{"compound": "[Sn(C6H4O2)2(H2O)2] species in an aqueous medium", "system": "distorted octahedral, singlet, ligand bound by 4 phenolic O; ligand, in any protonation state: catecholate", "method": "B3LYP-D4/C-PCM with no outer waters", "shortest bond length from Sn to the ligand's phenolic O [Å]": 2.039, "longest bond length from Sn to the ligand's phenolic O [Å]": 2.054, "Sn–OH2 bond length [Å]": 2.230}